First-principles data

* Ga7AlAs8 (space group F-43m), Ni on Ga's site, an ordered alloy, on the 4a site with 4 As neighbours at a mean 2.46 Å: r²SCAN with HSE06 band edges (remark: this method missed its lab check) highest stable charge state 0.00 e